Simulation summary

With TASK, we obtain for a substitutional carbon defect (C_Si) near the SiO2-on-SiC interface (4H polytype, (1-100) plane) (depth 0.3 Å on the 4H-SiC side of interface 2, 3C+1O coordination) (remark: one site in one model; a metastable level in HSE06; includes a wider rearrangement of the stack; the same calculation in HSE06 missed its lab check) a transition level above valence band of 4H-SiC (+2/+1) of 0.63 eV.